Simulation summary

Mo(110) (clean surface), surface Mo atom (bonded to 2 H and 10 Mo, and to S of the adsorbate; 0.1 Å above the adsorbate-free surface's top heavy atom) beside reacted H2S (split into S (on Mo) and 2 × H (on Mo)), coverage 0.89 per nm²
functional: RPBE ΔSCF on r2SCAN+rVV10 geometries
remark: other products may be lower
Mo 3d5/2 core-level binding energy (CLBE, Fermi-level reference, aligned to one measured peak): 227.96 eV
ΔBE(Mo 3d5/2) vs. the substrate peak: 0.06 eV